| compound | space group | functional | ΔE(VB1–VB2) [eV] |
|---|---|---|---|
| SrZnSnF6 | P312 | DFT (r2SCAN) | 2.18 |
| Bi₃Zn₂Ta₃O₁₄ | R3̄m | DFT (r2SCAN) | 0.00 |
| C₁₄H₁₉N | P1̄ | r2SCAN+rVV10 | 0.01 |
| CaZrCl6 | P-31c | r2SCAN+rVV10 | 0.00 |
| (NO)(IF₅)(NO₃) | P1̄ | r2SCAN+rVV10 | 0.00 |
| Cs₂SnO₂ | P2₁2₁2₁ | r2SCAN+rVV10 | 0.13 |
| vacancy-ordered double perovskite cesium hexachlorotellurate(IV) | Fm3̄m | r2SCAN+rVV10 | 0.98 |
| Na4Ag2SbP | Amm2 | DFT (r2SCAN) | 0.13 |
| LiHC₂O₂ | P1̄ | DFT (r2SCAN) | 0.01 |
| Ca₂AsAt | R3̄m | r2SCAN+rVV10 | 0.00 |
| In4GeS4 | Pa-3 | DFT (r2SCAN) | 0.00 |
| Na₃LiPt₂O₆ | C2/m | DFT (r2SCAN) | 0.08 |
| AgCuIn2Te4 | I-42m | r2SCAN+rVV10 | 0.00 |
| Cs2La2Te3S | P3m1 | r2SCAN+rVV10 | 0.00 |
| Bi₂TiO₅ | C2/c | DFT (r2SCAN) | 0.00 |
| MgHgZn₂S₄ | I4̄2m | DFT (r2SCAN) | 0.00 |
| Li₂YBiS₄ | P2/m | DFT (r2SCAN) | 0.93 |
| C20H12N2O4Pb | P-1 | r2SCAN+rVV10 | 0.02 |
| GaTiSbO₆ | P4₂nm | DFT (r2SCAN) | 0.37 |
| β-cuprous thiocyanate | P6₃mc | DFT (r2SCAN) | 0.00 |
| CsGeNbS₅ | P1̄ | r2SCAN+rVV10 | 0.00 |
| CsK3Cu2P2 | Pm | r2SCAN+rVV10 | 0.32 |
| C5H4O2 | Pna21 | r2SCAN+rVV10 | 0.00 |
| CsRbSiSeS2 | C2/m | r2SCAN+rVV10 | 0.05 |